r2SCAN predicts that orthorhombic Sc₁₁Ag₄Al₉ (space group Cmmm) has a real relative permittivity (n² − k²) at 633 nm of -1.2 and an imaginary dielectric function ε_2(633 nm) of 24. r2SCAN shifted to the HSE06 gap gives monoclinic AcTcO₄Br (space group C2/m) a refractive index for 589 nm light polarised parallel to the b-axis of 1.87, a principal refractive index at 589 nm (3° from a) of 2.03 and a refractive index at 589 nm approximately along c* of 2.05.